Simulation summary

* FeCo2CSn [P4/mmm], +3.38% shear strain between [001] and [110]: DFT (PBEsol) density of states N(E) averaged over approximately EF ± 0.2 eV 0.852 states/eV per atom, electron spin polarization in an energy window around EF -1.19 %, largest single-site spin moment (m_max) 1.118 μ_B
* Cu2PbSnTe4 [I-4]: MS2 density of states N(E) averaged over approximately EF ± 0.2 eV 0.405 states/eV per atom
* MnFe2Ni [P4/mmm], +1% uniaxial strain along [001]: DFT (LDA) (remark: doubtful) density of states N(E) averaged over approximately EF ± 0.2 eV 1.329 states/eV per atom, average Fermi velocity 2.825 10⁵ m/s, electron spin polarization in an energy window around EF -2.17 %, largest single-site spin moment (m_max) 1.251 μ_B, strain energy per atom 0.722 meV per atom, uniaxial stress (+ tensile, − compressive) 2.317 GPa
* PtPd2NiSi4 [Pm], +1.5% biaxial strain in the (001) plane: DFT (r2SCAN) density of states N(E) averaged over approximately EF ± 0.2 eV 0.258 states/eV per atom
* VW2S5Se, 2D form: DFT (PBE) density of states N(E) averaged over approximately EF ± 0.2 eV 0.356 states/eV per atom, electron spin polarization in an energy window around EF 4.41 %, largest single-site spin moment (m_max) 0.427 μ_B
* ZrSiSe4 [P-4m2]: rSCAN density of states N(E) averaged over approximately EF ± 0.2 eV 0.157 states/eV per atom
* MoSnS4 [Cm], -0.8% uniaxial strain parallel to [010]: PBE+D3(BJ) density of states N(E) averaged over approximately EF ± 0.2 eV 0.343 states/eV per atom, strain energy per atom 0.516 meV per atom, uniaxial stress (+ tensile, − compressive) -0.981 GPa
* BFN [P4/mmm]: PW91 density of states N(E) averaged over approximately EF ± 0.2 eV 0.236 states/eV per atom, electron spin polarization in an energy window around EF -44.21 %, largest single-site spin moment (m_max) 3.502 μ_B
* Zr3NiSi4 [Pm], on the lattice of Zr3TiSi4: DFT (LDA) density of states N(E) averaged over approximately EF ± 0.2 eV 0.555 states/eV per atom
* VGeO4 [Cmmm], using the MnGeO4 cell parameters: DFT (PBE) density of states N(E) averaged over approximately EF ± 0.2 eV 0.490 states/eV per atom, electron spin polarization in an energy window around EF 95.33 %, largest single-site spin moment (m_max) 0.780 μ_B
* NiLaSi [I41md], under biaxial strain of -3% in the (001) plane: DFT (PBEsol) density of states N(E) averaged over approximately EF ± 0.2 eV 0.762 states/eV per atom
* Ta3As5 [Pmmm]: DFT (PBEsol) density of states N(E) averaged over approximately EF ± 0.2 eV 0.548 states/eV per atom
* ZnNiMg [Imma], at 12 GPa: DFT (PBE) density of states N(E) averaged over approximately EF ± 0.2 eV 0.409 states/eV per atom
* FeTiSr2O6 [Fm-3m], +3% uniaxial strain parallel to [110]: DFT (r2SCAN) (remark: doubtful) density of states N(E) averaged over approximately EF ± 0.2 eV 0.142 states/eV per atom, electron spin polarization in an energy window around EF 99.96 %, largest single-site spin moment (m_max) 3.410 μ_B, strain energy per atom -23.09 meV per atom
* RhMo [R-3m]: DFT (r2SCAN) density of states N(E) averaged over approximately EF ± 0.2 eV 0.857 states/eV per atom, average Fermi velocity 6.288 10⁵ m/s
* erbium niobate [I-4m2]: DFT (PBEsol) (remark: doubtful: the average over energy may be far from the value at the Fermi level itself, and can even change the other way) density of states N(E) averaged over approximately EF ± 0.2 eV 1.067 states/eV per atom
* FeB-type TiSi [Pnma]: DFT (PBEsol) density of states N(E) averaged over approximately EF ± 0.2 eV 0.296 states/eV per atom
* Sn2SeCTe5 [P3m1], at 2 GPa: DFT (r2SCAN) (remark: doubtful) density of states N(E) averaged over approximately EF ± 0.2 eV 0.208 states/eV per atom
* Fe2Ni5 [R-3m], +1.5% biaxial strain in the (11-20) plane: DFT (PBEsol) density of states N(E) averaged over approximately EF ± 0.2 eV 1.364 states/eV per atom, electron spin polarization in an energy window around EF -59.12 %, largest single-site spin moment (m_max) 2.403 μ_B, strain energy per atom 5.563 meV per atom, average in-plane normal stress (+ tensile, − compressive) 5.634 GPa
* PtRuS4 [Cmmm], at 6 GPa: DFT (PBE) density of states N(E) averaged over approximately EF ± 0.2 eV 0.884 states/eV per atom
* AuCu [Pm-3m], using the CuZn cell parameters: DFT (PBEsol) density of states N(E) averaged over approximately EF ± 0.2 eV 0.264 states/eV per atom, average Fermi velocity 13.21 10⁵ m/s
* SiSeBr2 [C2/m], using the SiTeBr2 cell parameters: DFT (LDA) density of states N(E) averaged over approximately EF ± 0.2 eV 0.284 states/eV per atom
* NiMoWAl [F-43m]: DFT (LDA) density of states N(E) averaged over approximately EF ± 0.2 eV 0.849 states/eV per atom, average Fermi velocity 3.053 10⁵ m/s
* VHfS2Se2, 2D form: DFT (PBE) (remark: doubtful) density of states N(E) averaged over approximately EF ± 0.2 eV 0.431 states/eV per atom, largest single-site spin moment (m_max) 1.175 μ_B
* HfWSiPd [Pmmm]: DFT (r2SCAN) density of states N(E) averaged over approximately EF ± 0.2 eV 0.514 states/eV per atom, average Fermi velocity 3.454 10⁵ m/s
* Nb3Ti2N5 [C2/m], +2% strain along [100], no Poisson relaxation: optB88-vdW density of states N(E) averaged over approximately EF ± 0.2 eV 0.439 states/eV per atom
* A15 Ta3Ge [Pm-3n]: optB88-vdW density of states N(E) averaged over approximately EF ± 0.2 eV 1.119 states/eV per atom
* NiAs-type molybdenum mononitride [P63/mmc], under biaxial strain of +1.5% in the (0001) plane: DFT (PBE) density of states N(E) averaged over approximately EF ± 0.2 eV 0.494 states/eV per atom, average Fermi velocity 6.656 10⁵ m/s, strain energy per atom 8.733 meV per atom, average in-plane normal stress (+ tensile, − compressive) 9.162 GPa
* TiWSi4 [C2/m]: DFT (LDA) density of states N(E) averaged over approximately EF ± 0.2 eV 0.316 states/eV per atom
* SnGe [R-3m], (0001) in-plane biaxial strain of +3%, no out-of-plane cell relaxation: DFT (PBEsol) (remark: doubtful: the k-mesh, or the interpolation on it, may be too coarse) density of states N(E) averaged over approximately EF ± 0.2 eV 0.072 states/eV per atom
* Si2CGe [Pmn21], shear strain of +2.4% between the [001] and [010] directions: vdW-DF-cx density of states N(E) averaged over approximately EF ± 0.2 eV 0.128 states/eV per atom
* NbPtSe4 [P2/m]: r2SCAN+D3(BJ) density of states N(E) averaged over approximately EF ± 0.2 eV 0.551 states/eV per atom